r2SCAN meta-GGA predicts that an K atom dissolved interstitially in amorphous SrTiO3 (EF at midgap) (remark: not checked against measurements; a learned potential made the glass) has an equilibrium charge state of 1 e.
r2SCAN with HSE06 band edges gives Cr_{i} in rhombohedral BaTiO3 in R3m (under the most favourable growth conditions for the dopant, Δμ_Cr = 0 eV relative to the elemental phase) (remark: a lower state may be missing; not checked against measurements) an E_f(q = +4, EF = E_VBM) of -5.62 eV, an E_f(q = +3, EF = E_VBM) of -4.55 eV, an E_f(q = +2, EF = E_VBM) of -2.86 eV and an E_form (EF at midgap) of 1.10 eV.
LAK on r2SCAN geometries gives an O atom (bonded to 1 Ga and 3 Zn; 3.62 Å from the defect) at an O vacancy holding one H (charge +1; as H on metal; the missing O was bonded to 1 In, 1 Ga and 1 Zn; nearest metals Ga at 1.8 Å, In at 2.1 Å, Zn at 2.5 Å, Ga at 2.8 Å and Zn at 3.4 Å) in amorphous multicomponent oxide with In, Ga and Zn cations in a mole ratio of 1:2:1 (remark: such values missed their lab check; a learned potential made the glass) a C_Q(¹⁷O) of -3.53 MHz.
rev-vdW-DF2 gives the reaction CH3OH* → CH3* + OH* on Ir(111) precovered with 1.9 (EtCp) per nm² (1.61 nm² surface supercell) a length of the breaking C-O bond in the transition state of 2.15 angstrom, a modulus of the imaginary harmonic frequency of the transition structure on a rigid slab of 496 cm-1, a net Bader charge of the adsorbate at the transition state of -0.28 e and a ZPE correction to Ea,fwd of -0.11 eV.
HSE06 hybrid DFT gives cubic RbBi2 in Fd-3m (structure optimized with r2SCAN) (remark: without dispersion, so weakly bound layers or chains may lie too far apart) a ρ₀λ product (constant mean free path approximation) of 14.9 ×10⁻¹⁶ Ω m².
r2SCAN meta-GGA gives N_{Al} in AlN (net magnetization 0 μB (q = 0), 1 μB (q = -1), metastable geometry for q = -1) (remark: this method missed its lab check) a charge-state transition level (-/0) referenced to the VBM of 2.28 eV and a charge-state transition level (-/0) under the CBM of 2.62 eV.
PBEsol on r2SCAN+rVV10 geometries predicts that a free-standing (011) film of 8 cation layers cut from polar orthorhombic (Pca21) HfO2 (polar axis c, with 3 × (O replaced by 2 F) on each face per 37 Å² cell) (remark: not checked against measurements; includes the effect of the field from its faces' net charge) has an area-normalized excess energy ΔE/2A (average of both faces, relative to the crystal and free HF and H2O at 0 K) of -0.584 J/m2 and a relative energy ΔE with the bulk m-phase (P21/c) and isolated HF and H2O at 0 K as reference states of -109.3 meV per cation.
r2SCAN + a Boltzmann size-effect model predicts that tetragonal Au2Be in I4/mmm ((100) single crystal, in-plane transport perpendicular to [010], fully diffuse surface scattering (p = 0)) (remark: not checked against measurements; its bulk resistivity comes from a calculation that missed its lab check) has a resistivity at 295 K for a film thickness of 5 nm of 16.7 μΩ cm, a resistivity at 295 K for a film thickness of 10 nm of 12.3 μΩ cm and a resistivity at 295 K for a film thickness of 20 nm of 10.1 μΩ cm.
binary-encounter-Bethe (BEB) theory on Hartree-Fock orbitals with an ωB97M-V threshold gives gaseous Hf(NMe2)3(OMe) (name: tris(dimethylamido)(methoxo)hafnium) (remark: not checked against measurements; Hartree-Fock's electronic state may differ from DFT's) a 50 eV total electron ionisation (EI) cross-section of 29.4 Å², a 70 eV total electron ionisation (EI) cross-section of 31.5 Å², a 100 eV total electron ionisation (EI) cross-section of 31.0 Å², a 200 eV total electron ionisation (EI) cross-section of 24.9 Å², a 500 eV total electron ionisation (EI) cross-section of 14.8 Å² and a 1000 eV total electron ionisation (EI) cross-section of 8.98 Å².
transition-state theory on rev-vdW-DF2//r2SCAN+rVV10 predicts that the reaction HfCl4 → HfCl3* + Cl* at a full inhibitor layer of pyridine (bound by pyridine → pyridine*; 2.5 per nm²) on Ru (0001), bare (A = 1.57 nm², P = 10 Pa) (remark: not checked against measurements; the inhibitors move aside, over an unknown barrier; the product can fall back, so it assumes a further step that takes 1 s; with estimated vibrations) has a log10 of the net turnover frequency in s⁻¹ at 150 °C, neglecting competing reactions of 4.1, a log10 of the net turnover frequency in s⁻¹ at 250 °C, neglecting competing reactions of 2.2 and a log10 of the net turnover frequency in s⁻¹ at 350 °C, neglecting competing reactions of -0.2.
HSE06 (relaxed in HSE06) gives interstitial Cl in amorphous In-Ga-Zn-O with an In:Ga:Zn atomic ratio of 1:3:2 (at a site hosting a chloride anion at q = -1, Cl coordinated to Ga (2.40 Å) and Zn (2.68 Å), EF = EC, ½Cl2 reference) (remark: a learned potential made the glass; not checked against measurements; one site in one model) a formation energy at charge -1 of -1.00 eV.
HSE06 hybrid DFT gives W_{i} in trigonal Te in P3121 (each chemical potential set to the energy per atom of the pure element) (remark: an unsure finite-size correction; a lower state may be missing; a hybrid suits this metal reservoir poorly; not checked against measurements) an E_form (EF at midgap) of 3.00 eV, a most stable charge state with the Fermi level at midgap of 0.00 e, an E_f(q = +3, EF = E_VBM) of 2.39 eV, an E_f(q = +1, EF = E_VBM) of 2.66 eV, an E_f(q = 0, EF = E_VBM) of 3.00 eV and an E_f(q = -2, EF = E_VBM) of 4.44 eV.
LAK on r2SCAN geometries predicts that a Zn atom (bonded to 4 O; 3.76 Å from the defect) (the lower in coupling of 2 such) at an O vacancy (charge 0; the missing O was bonded to 1 In, 1 Ga and 2 Zn; nearest metals Ga at 1.7 Å, Zn at 1.7 Å, Zn at 1.9 Å, In at 2.8 Å and Ga at 3.5 Å) in amorphous multicomponent oxide with In, Ga and Zn cations in a mole ratio of 1:3:6 (remark: such values missed their lab check; a learned potential made the glass; the sign means little, as η is near 1) has a ⁶⁷Zn quadrupole coupling C_Q (eQV_zz/h) of -13.8 MHz.
r2SCAN on HSE06 geometries gives a vacancy of In in zinc-blende InP in F-43m (charge 0, spin 1/2, about Cs symmetry, nucleus: P with 3 P at 2.25 Å, part of the defect, 5.2 Å from the atom with the most spin) (remark: a lower, rearranged state exists; the state is in doubt) a net unpaired spin inside the atomic Voronoi polyhedron of 0.001 electrons.
r2SCAN+rVV10//rev-vdW-DF2 predicts that N2H4* → NH2NH* + H* on Rh(111) already carrying 4.0 × 10¹⁴ NH/cm² (1.01 nm² surface supercell) (remark: the same calculation in rev-vdW-DF2 missed its lab check on clean surfaces' barriers; the slab's lower magnetic state isn't used) has a transition-state energy relative to the adsorbed reactant of 0.81 eV, a reverse barrier referenced to the products adsorbed separately of 1.11 eV and an ETS(covered) − ETS(clean), both relative to the gas phase of 0.29 eV.
r2SCAN meta-GGA gives O interstitial in amorphous In2O3 (charge 0, as a peroxide ion, with O bonded to In at 2.21 Å, In at 2.45 Å, In at 2.57 Å, and O bonded to In at 2.18 Å, In at 2.23 Å) (remark: a learned potential made the glass) a d(O–O) of 1.478 angstrom, a highest harmonic frequency from a partial Hessian of the defect atoms only of 872 cm-1 and a mean Bader charge on those oxygen atoms of -0.71 e.
scalar-relativistic r2SCAN predicts that an isolated Na⁰–Pt⁰ atom pair (unrestricted formalism, lowest electronic state obtained) (remark: spin-contaminated, so the true ground state's may differ) has a difference between the numbers of majority- and minority-spin electrons at 0.8 Å of 1.
DD-PBE0 predicts that amorphous indium zinc oxide (1:1 In:Zn) with one O replaced by F (original O-site coordination: 1 Zn + 2 In at 1.96, 2.02 and 2.14 Å, respectively) (remark: a learned potential made the glass; not checked against measurements; one site in one model) has a charge-state transition level (-/+) under the CBM of -0.68 eV.
PBE0-D3(BJ)//ωB97X-D3(BJ) predicts that the gas-phase ion-pair formation e⁻ + Si(nBu)Cl3 → Si(nBu)Cl2⁺ + Cl⁻ + e⁻ (remark: not checked against measurements) has a thermochemical onset at 0 K of 7.93 eV.
PBEsol ΔSCF on r2SCAN+rVV10 geometries gives a surface Co atom (bonded to 9 Co, and to C of the adsorbate; level with the adsorbate-free surface's top heavy atom) beside reacted thiophene (rearranged) on bare (0001)-oriented cobalt surface (coverage 1.19 × 10¹⁴ cm⁻²) (remark: its lab check passed, but had no case like this; other products may be lower; about the mean of a spin-split line) a Co 2p3/2 binding energy shift relative to the substrate peak of -0.04 eV.
r2SCAN meta-GGA gives an O atom (neighbours Ga at 1.83 Å (which has 3 O), Ga at 1.88 Å (4 O), Zn at 2.09 Å (4 O); 2.86 Å from the defect) at an O vacancy (charge +1; the missing O was bonded to 1 Ga and 2 Zn; nearest metals Ga at 1.7 Å, Zn at 1.9 Å, Zn at 2.8 Å, Ga at 3.3 Å and Zn at 3.4 Å) in amorphous In-Ga-Zn oxide (In:Ga:Zn = 1:1:4) (remark: a learned potential made the glass; this form is never the stable one in HSE06) an integrated s spin density within the atom's PAW sphere of 0.004 electrons and a p-electron spin moment of the atom within its PAW sphere of 0.085 electrons.
r2SCAN meta-GGA predicts that one additional N atom incorporated in an amorphous Ta4N5 matrix (one cell, ground-state site, nearby Ta at 1.98, 1.99, 2.05 and 2.07 Å) (remark: a learned potential made the glass) has a ν_min of the three N modes (host fixed) of 507 cm-1, a frequency of the second-lowest of the three nitrogen vibrational modes with the host held fixed of 644 cm-1 and a highest of the three N vibrational frequencies with host atoms fixed of 777 cm-1.
PBE0-D3(BJ)//ωB97X-D3(BJ) gives the gas-phase dissociative ionization e⁻ + SnMe3(NH2) → SnMe3 + NH2⁺ + 2 e⁻ (remark: not checked against measurements) a thermochemical onset at 0 K of 14.28 eV.
r2SCAN+rVV10 predicts that the 8-cation-layer unsupported (100) slab of anatase TiO2 (space group I41/amd) (2 by 1 cell, each surface having taken up 7 HF for every 72 Å²) (remark: not checked against measurements) has a ⟨dM–H2O⟩ for 1-coordinate surface H2O of 2.07 angstrom, an average q_Bader of surface H2O bound to 1 cation of 0.10 e and an avg. Bader charge of surface OH3 (no cation bonds) of 0.81 e.
r2SCAN on HSE06 geometries predicts that N_{O} in rutile GeO2 (charge +2, spin 1/2, about C1 symmetry, nucleus: O with 3 Ge at 1.86 to 1.90 Å, 2.49 Å from the atom with the most spin) (remark: this charge is never the stable one) has a ¹⁷O quadrupole coupling constant of 7.60 MHz and a net unpaired spin inside the atomic Voronoi polyhedron of 0.013 electrons.
r2SCAN meta-GGA predicts that a Zn atom (bonded to 4 O; 3.11 Å from the defect) at an O vacancy holding one H (charge +1; as H on metal; the missing O was bonded to 1 In, 1 Ga and 2 Zn; nearest metals Zn at 2.1 Å, Ga at 2.1 Å, In at 2.1 Å, Zn at 2.3 Å and Zn at 3.3 Å) in amorphous InGaZnO4 (remark: such values missed their lab check; a learned potential made the glass) has a ⁶⁷Zn quadrupole coupling C_Q (eQV_zz/h) of -14.1 MHz and a ηQ of 0.34.
r2SCAN meta-GGA predicts that B_{i} in β-Si3N4 in P63/m (lowest-energy structure on the migration pathway) (remark: a rival form or path lies close; not checked against measurements) has a relaxation volume ΔV_rel of the -1 charge state, Fermi energy at the valence band edge of 10.8 Å³ and an Ω_rel for q = -1 with EF at the conduction-band minimum of 8.5 Å³.
DFT (PBEsol) predicts that Mo substituting for Al at the Σ3 (112)[1-10] symmetric tilt grain boundary in CsCl-type RuAl (1.15 solute atoms per nm²) (remark: not checked against measurements) has a segregation energy at the most favorable site relative to the corresponding bulk RuAl site, negative if segregating of -0.54 eV.
DLPNO-CCSD(T)/CBS//B3LYP-D4 plus ωB97M-V/SMD solvation gives the cleavage of the Si-N bond in SiH3-NHSiH3 (a model cluster for hydrogen-rich silicon nitride or polysilazane) by aqueous HF (extra explicit waters: 3, etchant: 1 M, mechanism: associative) (remark: this method missed its lab check) a G_rel of the reactant complex (RC) at 25 °C, with the infinitely separated reactants set to zero of 32.8 kJ mol⁻¹, a Gibbs free energy of the first transition state (Si-F bond formation) relative to the separated reactants at 25 °C of 64.0 kJ mol⁻¹, a free energy ΔG of the reaction intermediate referenced to infinitely separated reactants (adduct, 25 °C) of -15.5 kJ mol⁻¹, a G(TS2) − G(separated reactants) for the Si–N bond-breaking step at 25 °C of -3.2 kJ mol⁻¹ and a Gibbs free energy of the product complex relative to the separated reactants at 25 °C of -11.2 kJ mol⁻¹.
PBEsol on r2SCAN+rVV10 geometries predicts that a shorted metal-ferroelectric-metal structure of Pca2_1 HfO2(111) with Ru(0001) as top and bottom electrodes (thickness 6 cation layers, hcp-Ru strained to the film's in-plane lattice, single domain, abrupt interfaces, cubic fluorite as the polarization reference) (remark: not checked against measurements) has an out-of-plane electric field Ez inside the film (negative if antiparallel to P) of 1.2 MV/cm.
transition-state theory on optB88-vdW//r2SCAN+rVV10 predicts that the reaction O-H* + Ru(tmm)(CO)3 → O-Ru(CO)3(tmm·H)* (Ru(tmm)(CO)3 = tricarbonyl(trimethylenemethane)ruthenium) at a full inhibitor layer of butanethiol (bound by BuSH + OH* → C4H9S* + H2O; 3.1 per nm²), less one molecule per cell, on amorphous Ta2O5 with 4.7 OH per nm² (1.27 nm² cell, gas at 10 Pa) (remark: not checked against measurements; an unconfirmed saddle; one patch of a glass that a learned potential made; the slab has a lower form; with estimated vibrations) has an Arrhenius activation energy referenced to the adsorbed state at 250 °C of 0.86 eV, a log10 of the rate constant from the adsorbed state in s⁻¹ at 250 °C of 4.1, a lg(k_rev/s⁻¹), T = 250 °C of 5.3 and a log10 of the one-way (forward) rate per site in s⁻¹ at 250 °C, with no reverse reaction of 1.7.
r2SCAN meta-GGA predicts that an O atom (bonded to 1 In, 1 Ga and 1 Zn; 3.79 Å from the defect) at an O vacancy (charge +2; the missing O was bonded to 2 In and 1 Zn; nearest metals In at 2.3 Å, In at 2.6 Å, Zn at 2.8 Å, Ga at 2.9 Å and Ga at 3.4 Å) in amorphous multicomponent oxide with In, Ga and Zn cations in a mole ratio of 3:2:1 (remark: such values missed their lab check; a learned potential made the glass) has a C_Q(¹⁷O) of -3.54 MHz and a ηQ of 0.57.